First-principles data

Calculations on monoclinic Sn$_5$GeSi$_3$C$_3$ (Cm, No. 8) with r2SCAN+SOC yield a N(E) within ~0.4 eV of E$_F$ of 0.088 states/eV per atom.
With r2SCAN+rVV10, we obtain for magnetite (iron(II,III) oxide) (under uniaxial strain of +3% in the [001] direction, other dimensions fixed) a N(E) within ~0.4 eV of E$_F$ of 0.493 states/eV per atom, a spin polarisation in the vicinity of the Fermi level of -99.94 %, a largest local magnetic moment (spin contribution) of 3.966 μB, an E(ε) − E(0) of 7.870 meV atom⁻¹ and a uniaxial stress σ (positive in tension) of 7.718 GPa. Experimentally, unstrained Fe3O4 (Fd-3m) has an ordered moment of 3.82 μB (for Fe, A site, polarized neutron diffraction).
With HSEsol, we obtain for orthorhombic Sc$_4$PdAu$_3$Ag$_4$ (Imm2, No. 44) a N(E) within ~0.4 eV of E$_F$ of 0.330 states/eV per atom and an alloy formation enthalpy from the I4mm parent compounds ScAuAg and ScPdAg of -2.472 meV atom⁻¹.
With GGA-PBEsol, we obtain for tetragonal ordered Ta$_{0.5}$Nb$_{2.5}$Si$_2$ (P4/m, No. 83) a N(E) within ~0.4 eV of E$_F$ of 0.569 states/eV per atom, a VRH shear modulus G of 122.7 GPa, a Young's modulus (Voigt–Reuss–Hill average) of 307.9 GPa, a highest zone-center phonon frequency of the computed cell of 470.4 cm-1, an alloy formation enthalpy from the P4/mbm parent compounds Nb$_3$Si$_2$ and Ta$_3$Si$_2$ of -11.52 meV atom⁻¹ and a ν$_H$ of 0.254.
With GGA-PBEsol, we obtain for tetragonal CrFe$_2$ScN (P4/mmm, No. 123) a N(E) within ~0.4 eV of E$_F$ of 0.935 states/eV per atom, a spin polarisation in the vicinity of the Fermi level of -10.54 % and a largest local magnetic moment (spin contribution) of 1.056 μB.
Calculations on trigonal TaVN$_2$ (P31m, No. 157) (lattice parameters set to TaNbN$_2$ values) with LDA (remark: doubtful) yield a N(E) within ~0.4 eV of E$_F$ of 0.315 states/eV per atom.
Calculations on orthorhombic RuW$_3$O$_8$ (Immm, No. 71) with LDA yield a N(E) within ~0.4 eV of E$_F$ of 0.404 states/eV per atom.
With LDA, we obtain for trigonal Ca$_3$Be$_2$Cu$_2$As$_4$ (P$\bar{3}$m1, No. 164) a N(E) within ~0.4 eV of E$_F$ of 0.150 states/eV per atom.
Calculations on Hf5Zr3O4 (Cm) with LDA yield a N(E) within ~0.4 eV of E$_F$ of 0.444 states/eV per atom.
Calculations on trigonal In$_4$B$_2$As$_3$Sb$_3$ (P3m1, No. 156) (lattice parameters set to Ga$_4$B$_2$As$_3$Sb$_3$ values) with LDA yield a N(E) within ~0.4 eV of E$_F$ of 0.215 states/eV per atom.
With GGA-PBEsol, we obtain for BaSrCu2Sb2 (Imm2) a N(E) within ~0.4 eV of E$_F$ of 0.227 states/eV per atom, a highest zone-center phonon frequency of the computed cell of 190.7 cm-1 and an alloy formation enthalpy from the P63/mmc parent compounds BaCuSb and SrCuSb of 7.820 meV atom⁻¹.
With LDA, we obtain for WV2C2Si (P63/mmc) a N(E) within ~0.4 eV of E$_F$ of 0.731 states/eV per atom.
With optB88-vdW, we obtain for orthorhombic Lu$_2$HfIr$_3$Co$_3$In$_3$ (Imm2, No. 44) (remark: not the ground state) a N(E) within ~0.4 eV of E$_F$ of 0.536 states/eV per atom, a spin polarisation in the vicinity of the Fermi level of 12.94 % and a largest local magnetic moment (spin contribution) of 0.567 μB.
With r²SCAN, we obtain for rhombohedral NiCd$_2$Zn$_3$O$_6$ (R3, No. 146) a N(E) within ~0.4 eV of E$_F$ of 0.086 states/eV per atom, a spin polarisation in the vicinity of the Fermi level of -86.97 % and a largest local magnetic moment (spin contribution) of 1.613 μB.
Calculations on tetragonal Hf$_4$AlPb (I422, No. 97) with r²SCAN yield a N(E) within ~0.4 eV of E$_F$ of 0.605 states/eV per atom and a highest zone-center phonon frequency of the computed cell of 372.6 cm-1.
Calculations on orthorhombic MnIrPtAu (Pmmm, No. 47) with GGA-PBEsol yield a N(E) within ~0.4 eV of E$_F$ of 0.870 states/eV per atom and a largest local magnetic moment (spin contribution) of 3.636 μB.
Calculations on tetragonal ordered TiGe$_{0.25}$Si$_{1.75}$ (P4mm, No. 99) (lattice parameters set to W$_4$GeSi$_7$ values) with MS-PBEl yield a N(E) within ~0.4 eV of E$_F$ of 0.810 states/eV per atom.
Calculations on orthorhombic Ti$_6$HfV$_2$In$_3$ (Cmmm, No. 65) with HSE yield a N(E) within ~0.4 eV of E$_F$ of 0.666 states/eV per atom.
With SOGGA, we obtain for tetragonal Zr$_4$Ta$_4$CuAu$_3$ (I4mm, No. 107) a N(E) within ~0.4 eV of E$_F$ of 0.809 states/eV per atom.
Calculations on orthorhombic Ag$_3$Pt$_5$ (Amm2, No. 38) with AM05 yield a N(E) within ~0.4 eV of E$_F$ of 0.853 states/eV per atom.
Calculations on trigonal TiNb$_2$AlC$_2$ (P3m1, No. 156) with GGA-PBEsol yield a N(E) within ~0.4 eV of E$_F$ of 0.341 states/eV per atom, a VRH shear modulus G of 136.7 GPa, a Young's modulus (Voigt–Reuss–Hill average) of 333.0 GPa, a C$_{11}$ of 377.6 GPa, a C$_{12}$ of 96.27 GPa and a C$_{13}$ of 124.5 GPa.
Calculations on monoclinic Ti$_2$NbMo$_3$ (Pm, No. 6) with AM05 yield a N(E) within ~0.4 eV of E$_F$ of 0.919 states/eV per atom.
With PBEsol+SOC, we obtain for cubic MnZn$_3$O$_4$ (P$\bar{4}$3m, No. 215) a N(E) within ~0.4 eV of E$_F$ of 0.302 states/eV per atom, a largest local magnetic moment (spin contribution) of 4.298 μB and a maximum absolute local orbital moment of 0.002 μB.
With optPBE-vdW, we obtain for monoclinic MgZnHf$_4$In$_6$ (C2/m, No. 12) a N(E) within ~0.4 eV of E$_F$ of 0.418 states/eV per atom and an alloy formation enthalpy from the Cmmm parent compounds MgHf$_2$In$_3$ and ZnHf$_2$In$_3$ of 2.823 meV atom⁻¹.